Simulation summary

At the DFT (PBEsol) level, InRh2YGe (space group P4/nmm) shows a formation energy of -0.77 eV per atom.

At the rev-vdW-DF2 level, beta-Ta2N (under uniaxial strain of -1.2% in the [1-100] direction) shows a density of states within about 0.2 eV of the Fermi level of 0.352 states/eV per atom.